DFT results

| compound | symmetry | case | functional | remark | result |
|---|---|---|---|---|---|
| cadmium telluride | F-43m | coherent twin boundary on (111), a rotation twin, under 2% tensile biaxial strain in the plane | r²SCAN | - | expansion normal to the fault plane 0.013 Å; potential energy offset for electrons across the fault, cation-face side minus anion-face side 0.016 eV |
| breakdown of CH2C already adsorbed on nickel (111) into CH2* and adsorbed C | - | - | optB88-vdW//rev-vdW-DF2 | not checked against measurements | surface reaction energy ΔE, each adsorbate in its own cell 0.86 eV |
| amorphous SiO2 with 4.1 OH/nm² | - | MoCl5 adsorbed on a full inhibitor layer of 2,2,6,6-tetramethyl-3,5-heptanedione (enol) (bound by Hthd + OH* → C11H19O2* + H2O; 1.4 per nm²), less one molecule per cell,, 1.45 nm² cell | transition-state theory on HSE06-D3(BJ)//r2SCAN+rVV10 | not checked against measurements; one patch of a glass that a learned potential made; the slab has a lower form; with estimated vibrations | Arrhenius activation energy for molecular desorption (400 °C) 1.24 eV; log10[k_des,mol (s⁻¹)] at 250 °C 5.6; log10[k_des,mol (s⁻¹)] at 400 °C 8.3; log10[k_des,mol (s⁻¹)] at 550 °C 10.0 |
| 4H-silicon carbide | P6_3mc | N–F complex (N_C–F_i), 4H polytype, charge 0, on the C site with 4 Si at 1.89 Å, atom: Si with 1 F at 1.80 Å, 3 C at 1.89 to 1.92 Å and 1 N at 2.02 Å, 1.8 Å from the defect | PBEsol ΔSCF on r2SCAN geometries | such values missed their lab check; the frozen core may make Si's shifts 10 to 20% too large | Si 2p BE shift referenced to the same crystallographic site in the pristine host 0.85 eV; Si 2p binding energy minus its site-averaged value in the defect-free lattice 0.87 eV |
| ZrO2 | Pca21 | interstitial Pt | HSE | the guest may have taken a host atom's site; this charge state isn't settled | d_min(Pt–O), q = -2 2.31 Å |
| bare NiSi(010), in the setting Pnma, whose b is the shortest axis | - | O atom (bonded to C; O-C 1.16 Å) of intact adsorbed Co(CO)3(NO), coverage 0.89 per nm² | r2SCAN on r2SCAN+rVV10 geometries | the thin slab distorts; the surface is metastable, as it has a lower form; partly dissociated, with a bond stretched by over 18%; a bond of the surface opens | initial-state Bader charge of O (no core hole) -1.13 e; q_Bader(O) with the core hole (hole charge included) -0.74 e; screening electrons gained by the adsorbate with the core hole (Bader count, which overstates charge transfer) 0.85 |
| amorphous 2:2:1 indium-gallium-zinc oxide | - | In atom (with a share of the trapped electrons; neighbours O at 2.15, 2.18, 2.27, 2.31 and 2.39 Å; nearest metal In at 2.83 Å; 2.74 Å from the defect) at interstitial H (charge -1; as a hydroxyl; nearest metals Ga at 2.4 Å, In at 2.6 Å, In at 2.7 Å, In at 3.2 Å and In at 3.2 Å) | LAK ΔSCF on r2SCAN geometries | not checked against measurements; a learned potential made the glass; metals trap two of the electrons, and in HSE06 such forms are almost never as stable as charge +1; includes a lasting rearrangement of the glass; without the cell's charged background, about 0.2 eV higher per unit of positive charge | E_B(In 3d) − ⟨E_B(In 3d, defect-free film)⟩ -0.42 eV |
| Rh(CH2CHCH2)3 on the (111) surface of rhodium precovered with 5.7 NH species per nm² | - | 1.57 nm² cell | rev-vdW-DF2 | this method missed its lab check on clean surfaces; it may split as it lands; it binds differently on the clean surface | adsorption energy penalty vs. the clean surface (positive = weaker binding) 0.56 eV |
| Ga-doped wurtzite Al0.67Sc0.33N with Ga on 16.7% of cation sites | - | (0001) film at -2% biaxial strain, one quasi-random Al24Sc16Ga8N48 cell | r2SCAN+rVV10 | - | mean Born effective charge of nitrogen at right angles to the c axis -2.77 e; average Born effective charge of N along the c axis -2.89 e |
| dissociative ionization of gaseous ClF4 into ClF3 + F⁺ + 2 e⁻ by electron impact | - | - | PBE0-D3(BJ)//ωB97X-D3(BJ) | not checked against measurements | thermodynamic threshold energy at 0 K 18.17 eV |
| a-InGaZnO4 cooled at a rate of 3 × 10¹² K/s | - | Ga atom (bonded to 4 O; 3.81 Å from the defect) at an O vacancy holding one H (charge +1; as H on metal; the missing O was bonded to 3 In; nearest metals In at 2.1 Å, In at 2.1 Å, In at 2.2 Å, Zn at 2.9 Å and Ga at 3.4 Å) | HSE06 on r2SCAN geometries | such values missed their lab check; a learned potential made the glass | C_Q(⁷¹Ga) -18.7 MHz |
| O_3≡Si• defect near the SiO2/Si(001) interface (model 2) | - | 2.6 Å into the amorphous SiO2 from interface 1, total charge 0, reaction: Si-H + H2O → Si-OH + H2 | RPBE | one path at one site in one model; not checked against measurements | forward reaction barrier 2.16 eV |